{"formula": "monoclinic Ge2 Se1 Sn2 Te3", "sg": "Cm", "xc": "PBEsol", "lattice parameter a [Å]": 14.24, "lattice constant b [Å]": 4.249, "cell parameter along the c axis [Å]": 7.407, "crystal density [g cm⁻³]": 6.340, "average nearest-neighbor distance [Å]": 2.826, "conventional-cell β [degrees]": 99.14}